{"formula": "pristine platinum (111) surface", "case": "one impact of a neutral 14.3 eV Xe atom, incident at 45° from the normal, on a line that passes 1.40 Å from Pt at the top and 1.12 Å from Pt at the top, slab at 0 K", "xc": "PBEsol molecular dynamics", "remark": "not checked against measurements; one trajectory, not a mean", "number of broken bonds remaining in the slab": 0.00}